Simulation summary

* amorphous Ba0.9Lu0.1O1.05 on 4H-SiC: r2SCAN with hybrid band edges (remark: a learned potential made the glass; this method failed a lab check: barrier for electrons) electron barrier -0.508 eV